First-principles data

O-site C near the a-HfO$_2$/a-InGa$_3$Zn$_2$O$_8$ interface, 6.8 Å into the amorphous InGa3Zn2O8 from interface 2 / r2SCAN (remark: one site in one model; one charge is only metastable; the glass itself may hold the carrier; the defect moves or rebonds away from this site; includes a wider rearrangement of the stack; an unsure charge correction; its depth differs with its charge; the same calculation in HSE06 missed its lab check) / E$_t$ − E$_v$ (+6/+4), a-InGa$_3$Zn$_2$O$_8$: 2.41 eV
oxygen-vacancy–nitrogen complex near the interface of an amorphous Al$_2$O$_3$ film on amorphous InGa$_3$Zn$_2$O$_8$, 5.2 Å into the amorphous Al2O3 from interface 1 / HSE06 (remark: one site in one model; includes a wider rearrangement of the stack; this method missed its lab check) / E$_t$ − E$_v$ (+3/+1), a-InGa$_3$Zn$_2$O$_8$: 1.77 eV / E$_t$ − E$_v$ (+2/0), a-InGa$_3$Zn$_2$O$_8$: 1.73 eV